DFT results

We ran GGA-PBE on the (11-20) surface of GaAlP2 [R3m] (3.9 Å film) and found that its ionization potential is 5.8 eV.